Q: What does PBEsol give for the Ru_Ni substitutional defect at the (011) twin boundary in MnP-type NiSi (0.66 nm² per solute atom) (remark: not checked against measurements)?
A: The ΔE_seg for the lowest-energy segregation site, bulk NiSi substitutional reference (negative = attractive) is -0.08 eV.